Crystal & Symmetry & Theory & Result \\
\hline
Ba3Ag9Ga2 & Immm & r²SCAN & barium 5p occupation number per atom 6.0; barium 5p band centre (filled states only, Fermi level at zero) -13.84 eV; silver 4d occupation number per atom 9.9; silver 4d band centre (filled states only, Fermi level at zero) -4.86 eV; gallium 4s occupation number per atom 1.6; gallium 4s band centre (filled states only, Fermi level at zero) -6.00 eV \\
RbLuO2 & P63/mmc & r²SCAN & oxygen 2p occupation number per atom 5.1; centroid of the occupied O 2p PDOS (E_VBM = 0) -1.62 eV \\
Sr2HfO4 & Pbam & r²SCAN & hafnium 5d occupation number per atom 1.7; centroid of the occupied Hf 5d PDOS (E_VBM = 0) -2.48 eV; oxygen 2p occupation number per atom 5.2; centroid of the occupied O 2p PDOS (E_VBM = 0) -1.49 eV \\
RaEuTa2O7 & Immm & r²SCAN & europium 5d occupation number per atom 0.8; europium 5d band centre (filled states only, Fermi level at zero) -5.90 eV; europium 4f occupation number per atom 6.8; europium 4f band centre (filled states only, Fermi level at zero) -0.24 eV; tantalum 5d occupation number per atom 2.4; tantalum 5d band centre (filled states only, Fermi level at zero) -6.71 eV \\
SrLaAgSe3 & Cmcm & r2SCAN+rVV10 & silver 4d occupation number per atom 9.8; centroid of the occupied Ag 4d PDOS (E_VBM = 0) -3.82 eV; lanthanum 5d occupation number per atom 1.9; lanthanum 4f occupation number per atom 0.2; centroid of the occupied La 4f PDOS (E_VBM = 0) -1.12 eV; selenium 4p occupation number per atom 4.9 \\
K2CeI6 & R-3 & r2SCAN+rVV10 & potassium 3p occupation number per atom 6.0; centroid of the occupied K 3p PDOS (E_VBM = 0) -12.72 eV; cerium 5d occupation number per atom 2.1; cerium 4f occupation number per atom 1.1; centroid of the occupied Ce 4f PDOS (E_VBM = 0) -0.44 eV; iodine 5p occupation number per atom 5.3 \\
Pt6InBi & P4/mmm & r²SCAN & bismuth 6s occupation number per atom 1.8; bismuth 6s band centre (filled states only, Fermi level at zero) -11.61 eV; bismuth 6p occupation number per atom 2.8; bismuth 6p band centre (filled states only, Fermi level at zero) -5.70 eV \\
MgV2(PO4)2 & C2/c & r2SCAN+U & vanadium 3d occupation number per atom 3.5; centroid of the occupied V 3d PDOS (E_VBM = 0) -1.31 eV; phosphorus 3p occupation number per atom 1.0; centroid of the occupied P 3p PDOS (E_VBM = 0) -8.22 eV; oxygen 2p occupation number per atom 5.1; centroid of the occupied O 2p PDOS (E_VBM = 0) -5.96 eV \\
Y11Au4Al9 & Cmmm & r²SCAN & yttrium 4d occupation number per atom 2.2; yttrium 4d band centre (filled states only, Fermi level at zero) -2.25 eV; gold 5d occupation number per atom 9.5; gold 5d band centre (filled states only, Fermi level at zero) -5.58 eV; aluminum 3p occupation number per atom 2.3; aluminum 3p band centre (filled states only, Fermi level at zero) -2.18 eV \\
C7H8MnO7 & P3221 & r2SCAN+rVV10 & manganese 3d occupation number per atom 5.2; centroid of the occupied Mn 3d PDOS (E_VBM = 0) -1.83 eV; hydrogen 1s occupation number per atom 0.4; centroid of the occupied H 1s PDOS (E_VBM = 0) -8.34 eV; carbon 2p occupation number per atom 2.3; centroid of the occupied C 2p PDOS (E_VBM = 0) -6.07 eV \\
NiCuZnGa & F-43m & r²SCAN & nickel 3d occupation number per atom 9.0; nickel 3d band centre (filled states only, Fermi level at zero) -1.89 eV; copper 3d occupation number per atom 9.7; copper 3d band centre (filled states only, Fermi level at zero) -3.76 eV; zinc 3d occupation number per atom 10; zinc 3d band centre (filled states only, Fermi level at zero) -7.82 eV \\
C9H14N2O2 & P21 & r2SCAN+rVV10 & nitrogen 2p occupation number per atom 3.6; centroid of the occupied N 2p PDOS (E_VBM = 0) -5.02 eV \\